DFT results

* CoHg₂MgTe₄ (space group I4̄2m): r2SCAN+rVV10 density 6.44 g cm⁻³, energy relative to competing phases 66 meV/atom, atomisation energy per atom 2.60 eV atom⁻¹
* AlAs₂Cu₃ (space group P6₃/mmc): r2SCAN+rVV10 density 6.53 g cm⁻³, energy relative to competing phases 239 meV/atom, atomisation energy per atom 3.67 eV atom⁻¹, DOS at the Fermi level 0.50 per eV per atom